Ti2Pt2NiCuAl2 (space group P-4m2), -2% uniaxial strain along [001] | MACE-MPA-0 (machine-learned potential) | ΔE vs. the undeformed cell: 0.452 meV atom⁻¹ | uniaxial stress σ (positive in tension): -0.592 GPa
γ-Si3N4 (space group Fd-3m), +2.4% uniaxial strain along [001] | DFT (r2SCAN) | ΔE vs. the undeformed cell: 6.512 meV atom⁻¹ | uniaxial stress σ (positive in tension): 10.69 GPa
Sc2GaN3 (space group I4/mmm), +2% biaxial strain in the (001) plane, other dimensions held | DFT-PBEsol | ΔE vs. the undeformed cell: 12.05 meV atom⁻¹ | mean in-plane stress σ∥ (positive = tensile): 8.536 GPa
yttrium palladium phosphide (YPdP) (space group No. 194), +3% biaxial strain in the (0001) plane | r2SCAN+rVV10 | ΔE vs. the undeformed cell: 25.47 meV atom⁻¹ | mean in-plane stress σ∥ (positive = tensile): 7.355 GPa
Sc-Rh-Zn compound ScRhZn4 (space group No. 216), +1.2% uniaxial strain along [001] | DFT-PBEsol | ΔE vs. the undeformed cell: 1.344 meV atom⁻¹ | uniaxial stress σ (positive in tension): 2.530 GPa
In2Ga2As3Sb (space group No. 156), +1% biaxial strain in the (0001) plane | DFT (r2SCAN) | ΔE vs. the undeformed cell: 2.049 meV atom⁻¹ | mean in-plane stress σ∥ (positive = tensile): 1.187 GPa
Ga4AlP2As3 (space group No. 160), +3% biaxial strain in the (0001) plane, other dimensions held | DFT (r2SCAN) | ΔE vs. the undeformed cell: 22.76 meV atom⁻¹ | mean in-plane stress σ∥ (positive = tensile): 5.207 GPa
LiSb3O4Cl2 (space group No. 38), +1% biaxial strain in the (100) plane | MACE-MPA-0 (machine-learned potential) | ΔE vs. the undeformed cell: 1.060 meV atom⁻¹ | mean in-plane stress σ∥ (positive = tensile): 0.977 GPa